{"compound": "NbMo6", "space_group": "R-3m", "system": "(0001) surface, 6.4 Å film", "method": "r²SCAN", "average DOS within approximately ±0.2 eV of the Fermi level [states/eV per atom]": 0.922}
{"compound": "BaMgIn3", "system": "(100) film, thickness ~7 Å, Al replacing the outermost In atoms", "method": "LDA", "average DOS within approximately ±0.2 eV of the Fermi level [states/eV per atom]": 0.678}
{"compound": "tetragonal LaIr2GeSi", "space_group": "I4mm, tetragonal", "system": "(100) face, 8.3 Å thick film", "method": "r²SCAN", "average DOS within approximately ±0.2 eV of the Fermi level [states/eV per atom]": 0.411}
{"compound": "orthorhombic TiPt2", "space_group": "Immm, orthorhombic", "method": "vdW-DF-cx", "average DOS within approximately ±0.2 eV of the Fermi level [states/eV per atom]": 0.648, "average Fermi velocity [10⁵ m/s]": 4.149}
{"compound": "tetragonal Sc3BiTe2", "space_group": "I4/mmm, tetragonal", "method": "PBEsol", "average DOS within approximately ±0.2 eV of the Fermi level [states/eV per atom]": 0.612, "G_VRH [GPa]": 34.05, "VRH Young's modulus [GPa]": 87.59, "C11 [GPa]": 110.4, "C12 [GPa]": 73.53, "C13 [GPa]": 20.05}
{"compound": "VO2", "space_group": "I4/m", "system": "(100) surface, 15.0 Å film", "method": "PBEsol", "average DOS within approximately ±0.2 eV of the Fermi level [states/eV per atom]": 0.412, "near-E_F spin polarization [%]": 98.05, "maximum atom-resolved spin moment [μB]": 0.994}
{"compound": "monoclinic TaW2Mo8", "space_group": "C2/m, monoclinic", "system": "(001) face, 17.8 Å thick film", "method": "LDA", "average DOS within approximately ±0.2 eV of the Fermi level [states/eV per atom]": 0.653}
{"compound": "IrPTe", "system": "(100) film, ~10 Å thick, indexed on the ordered crystal's axes, outermost Te replaced by Se", "method": "LDA", "average DOS within approximately ±0.2 eV of the Fermi level [states/eV per atom]": 0.460}
{"compound": "ZrMoO4", "space_group": "Cmmm", "system": "(100) surface, 13.4 Å film", "method": "PBEsol", "average DOS within approximately ±0.2 eV of the Fermi level [states/eV per atom]": 0.350, "near-E_F spin polarization [%]": 93.07, "maximum atom-resolved spin moment [μB]": 1.185}
{"compound": "TiV6Mo5", "system": "(010) film, ~13 Å slab cut parallel to {110} of the cubic parent structure, with Ta occupying the outermost V sites", "method": "HSE06", "average DOS within approximately ±0.2 eV of the Fermi level [states/eV per atom]": 0.825}
{"compound": "tetragonal PdAuAgIn", "space_group": "I-4m2, tetragonal", "system": "(100) face, 8.3 Å thick film", "method": "PBEsol", "average DOS within approximately ±0.2 eV of the Fermi level [states/eV per atom]": 0.370}
{"compound": "trigonal Hf3C2N", "space_group": "P-3m1, trigonal", "system": "(10-10) face, 11.2 Å thick film", "method": "vdW-DF3-opt2", "average DOS within approximately ±0.2 eV of the Fermi level [states/eV per atom]": 0.367}
{"compound": "YGa4", "space_group": "Imma", "system": "(100) surface, 8.8 Å film", "method": "r2SCAN+SOC", "remark": "doubtful", "average DOS within approximately ±0.2 eV of the Fermi level [states/eV per atom]": 0.375}
{"compound": "orthorhombic Fe2Pd6Cu", "space_group": "Fmmm, orthorhombic", "system": "(001) face, 11.6 Å thick film", "method": "r²SCAN", "average DOS within approximately ±0.2 eV of the Fermi level [states/eV per atom]": 0.544, "near-E_F spin polarization [%]": -54.87, "maximum atom-resolved spin moment [μB]": 3.634}
{"compound": "monoclinic PdCu4", "space_group": "C2/m, monoclinic", "system": "(010) face, 5.5 Å thick film", "method": "LDA", "remark": "doubtful", "average DOS within approximately ±0.2 eV of the Fermi level [states/eV per atom]": 0.418}
{"compound": "cubic TiTaWAl", "space_group": "F-43m, cubic", "method": "r2SCAN+SOC", "remark": "doubtful", "average DOS within approximately ±0.2 eV of the Fermi level [states/eV per atom]": 0.359}
{"compound": "tetragonal Rh5Ni", "space_group": "P4/mmm, tetragonal", "system": "(110) face, 3.8 Å thick film", "method": "BEEF-vdW", "average DOS within approximately ±0.2 eV of the Fermi level [states/eV per atom]": 2.342}
{"compound": "orthorhombic La2PdCu", "space_group": "Amm2, orthorhombic", "system": "(010) face, 3.9 Å thick film", "method": "PBEsol", "average DOS within approximately ±0.2 eV of the Fermi level [states/eV per atom]": 1.253}
{"compound": "hexagonal W2MoCrN4", "space_group": "P-6m2, hexagonal", "system": "(11-20) face, 5.6 Å thick film", "method": "HSE06", "average DOS within approximately ±0.2 eV of the Fermi level [states/eV per atom]": 0.243}
{"compound": "SrMgZn", "system": "(001) film, ~8 Å thick, indexed on the ordered crystal's axes, outermost Sr replaced by Ca", "method": "optPBE-vdW", "average DOS within approximately ±0.2 eV of the Fermi level [states/eV per atom]": 0.726}
{"compound": "tetragonal Zr2Sn", "space_group": "I4/mcm, tetragonal", "system": "(101) face, 4.4 Å thick film", "method": "optB88-vdW", "average DOS within approximately ±0.2 eV of the Fermi level [states/eV per atom]": 1.305}
{"compound": "cubic VCrFeSi", "space_group": "F-43m, cubic", "system": "(110) face, 6.0 Å thick film", "method": "rMS-RPBEl", "remark": "doubtful", "average DOS within approximately ±0.2 eV of the Fermi level [states/eV per atom]": 0.712, "near-E_F spin polarization [%]": -44.02, "maximum atom-resolved spin moment [μB]": 2.789}
{"compound": "tetragonal YRu2GeSi", "space_group": "I4mm, tetragonal", "system": "(100) face, 8.3 Å thick film", "method": "r2SCAN-L", "average DOS within approximately ±0.2 eV of the Fermi level [states/eV per atom]": 0.778}
{"compound": "RhPt", "system": "(10-11) film, thickness ≈ 9 Å, indexed as {533} in the underlying cubic cell", "method": "PBEsol", "average DOS within approximately ±0.2 eV of the Fermi level [states/eV per atom]": 1.776}